ScNbMo₄ (F4̄3m) | DFT (r2SCAN) | mean Bader basin volume (Sc) 10.7 Å³ | mean Bader basin volume (Nb) 17.5 Å³ | mean Bader basin volume (Mo) 19.2 Å³
Ba₂Mg₆In₃ (P6̄2m) | DFT (r2SCAN) | mean Bader basin volume (Ba) 31.4 Å³ | mean Bader basin volume (Mg) 16.4 Å³ | mean Bader basin volume (In) 58.1 Å³
Ho₂Be₂GeO₇ (P4̄2₁m) | DFT (r2SCAN) | mean Bader basin volume (Ho) 12.9 Å³ | mean Bader basin volume (Be) 1.3 Å³ | mean Bader basin volume (Ge) 7.0 Å³ | mean Bader basin volume (O) 13.3 Å³
Sr₆Sb₂N (P2₁/c) | r2SCAN+rVV10 | mean Bader basin volume (Sr) 23.1 Å³ | mean Bader basin volume (Sb) 60.0 Å³ | mean Bader basin volume (N) 20.1 Å³
RaCo2(PO4)2 (R-3) | r2SCAN+U | mean Bader basin volume (Ra) 28.0 Å³ | mean Bader basin volume (Co) 8.7 Å³ | mean Bader basin volume (P) 2.8 Å³ | mean Bader basin volume (O) 14.2 Å³
Li₄Sn₃Se₈ (R3̄m) | DFT (r2SCAN) | mean Bader basin volume (Li) 4.0 Å³ | mean Bader basin volume (Sn) 16.6 Å³ | mean Bader basin volume (Se) 36.0 Å³
Mg₈IrPd₂ (Immm) | DFT (r2SCAN) | mean Bader basin volume (Mg) 6.9 Å³ | mean Bader basin volume (Ir) 54.0 Å³ | mean Bader basin volume (Pd) 44.4 Å³
Y6C2O2N (C2/m) | DFT (r2SCAN) | mean Bader basin volume (Y) 15.4 Å³ | mean Bader basin volume (C) 19.2 Å³ | mean Bader basin volume (O) 14.9 Å³ | mean Bader basin volume (N) 16.5 Å³
C₁₁H₁₇Br₂InN₄OS (P1̄) | r2SCAN+rVV10 | mean Bader basin volume (Br) 40.7 Å³
CaCrP2O7 (P-1) | r2SCAN+U | mean Bader basin volume (Ca) 12.2 Å³ | mean Bader basin volume (Cr) 11.1 Å³ | mean Bader basin volume (P) 2.8 Å³ | mean Bader basin volume (O) 14.9 Å³
C₁₀H₂I₂O₂S₂ (P2₁/c) | r2SCAN+rVV10 | mean Bader basin volume (C) 9.9 Å³ | mean Bader basin volume (H) 5.2 Å³ | mean Bader basin volume (O) 18.3 Å³ | mean Bader basin volume (S) 25.3 Å³ | mean Bader basin volume (I) 45.2 Å³
Zr₄NiSn (P4/mcc) | DFT (r2SCAN) | mean Bader basin volume (Zr) 19.4 Å³ | mean Bader basin volume (Ni) 20.5 Å³ | mean Bader basin volume (Sn) 27.0 Å³
Sr₃Pt₂Ge₂ (Immm) | DFT (r2SCAN) | mean Bader basin volume (Sr) 20.7 Å³ | mean Bader basin volume (Pt) 37.4 Å³ | mean Bader basin volume (Ge) 24.4 Å³
CsEu(CO₃)₂ (C2/c) | DFT (r2SCAN) | mean Bader basin volume (Cs) 33.3 Å³ | mean Bader basin volume (Eu) 15.4 Å³ | mean Bader basin volume (C) 3.1 Å³ | mean Bader basin volume (O) 15.8 Å³
Ba₂TiAs₃ (Cmcm) | r2SCAN+rVV10 | mean Bader basin volume (Ba) 28.2 Å³ | mean Bader basin volume (Ti) 11.3 Å³ | mean Bader basin volume (As) 34.0 Å³
Y₃Pd₂Sn₃ (P6̄2m) | DFT (r2SCAN) | mean Bader basin volume (Y) 15.8 Å³ | mean Bader basin volume (Pd) 25.0 Å³ | mean Bader basin volume (Sn) 30.2 Å³
Mg₃Ti₂VN₆ (P1̄) | DFT (r2SCAN) | mean Bader basin volume (Mg) 4.5 Å³ | mean Bader basin volume (Ti) 7.2 Å³ | mean Bader basin volume (V) 7.4 Å³ | mean Bader basin volume (N) 13.4 Å³
Mn₂HfSe₆ (C2/m) | r2SCAN+rVV10 | mean Bader basin volume (Mn) 10.3 Å³ | mean Bader basin volume (Hf) 12.9 Å³ | mean Bader basin volume (Se) 28.3 Å³
CsKSe (Pnma) | r2SCAN+rVV10 | mean Bader basin volume (Cs) 41.1 Å³ | mean Bader basin volume (K) 22.4 Å³ | mean Bader basin volume (Se) 49.2 Å³
YBi₃Se₆ (P2₁/m) | r2SCAN+rVV10 | mean Bader basin volume (Y) 15.6 Å³ | mean Bader basin volume (Bi) 24.5 Å³ | mean Bader basin volume (Se) 32.3 Å³
Bi₄AuTe₇ (P3̄m1) | r2SCAN+rVV10 | mean Bader basin volume (Bi) 27.1 Å³ | mean Bader basin volume (Au) 23.4 Å³ | mean Bader basin volume (Te) 37.3 Å³
PuHCl₅ (C2/c) | r2SCAN+rVV10 | mean Bader basin volume (Pu) 18.3 Å³ | mean Bader basin volume (H) 2.6 Å³ | mean Bader basin volume (Cl) 31.5 Å³
BaLaSe₂ (R3̄m) | r2SCAN+rVV10 | mean Bader basin volume (Ba) 28.1 Å³ | mean Bader basin volume (La) 23.8 Å³ | mean Bader basin volume (Se) 36.9 Å³
NiPdCuZn (F4̄3m) | DFT (r2SCAN) | mean Bader basin volume (Ni) 11.9 Å³ | mean Bader basin volume (Pd) 15.8 Å³ | mean Bader basin volume (Cu) 11.1 Å³ | mean Bader basin volume (Zn) 10.9 Å³
Sr2LaPaO6 (P21/c) | DFT (r2SCAN) | mean Bader basin volume (Sr) 17.4 Å³ | mean Bader basin volume (La) 18.7 Å³ | mean Bader basin volume (Pa) 15.7 Å³ | mean Bader basin volume (O) 16.1 Å³
C₁₇H₁₂N₂O (P1̄) | r2SCAN+rVV10 | mean Bader basin volume (C) 10.5 Å³ | mean Bader basin volume (H) 6.4 Å³ | mean Bader basin volume (O) 13.3 Å³ | mean Bader basin volume (N) 22.0 Å³
Ba₂Ag₃BiSb₄ (P4̄m2) | r2SCAN+rVV10 | mean Bader basin volume (Ba) 29.2 Å³ | mean Bader basin volume (Ag) 23.5 Å³ | mean Bader basin volume (Bi) 31.3 Å³ | mean Bader basin volume (Sb) 33.3 Å³
lead niobate (R3) | DFT (r2SCAN) | mean Bader basin volume (Pb) 23.6 Å³ | mean Bader basin volume (Nb) 9.1 Å³ | mean Bader basin volume (O) 13.6 Å³
Rb₂NaScSb₂ (Ibam) | r2SCAN+rVV10 | mean Bader basin volume (Rb) 33.1 Å³ | mean Bader basin volume (Na) 10.8 Å³ | mean Bader basin volume (Sc) 14.1 Å³ | mean Bader basin volume (Sb) 62.9 Å³
argyrodite-type Ag₈TiS₆ | DFT (r2SCAN) | mean Bader basin volume (Ag) 19.2 Å³ | mean Bader basin volume (Ti) 10.0 Å³ | mean Bader basin volume (S) 23.2 Å³
Y₂AgSe (Cmcm) | DFT (r2SCAN) | mean Bader basin volume (Y) 17.1 Å³ | mean Bader basin volume (Ag) 31.9 Å³ | mean Bader basin volume (Se) 32.0 Å³
IrAgIn4 (I4/mcm) | DFT (r2SCAN) | mean Bader basin volume (Ir) 22.3 Å³ | mean Bader basin volume (Ag) 19.6 Å³ | mean Bader basin volume (In) 21.3 Å³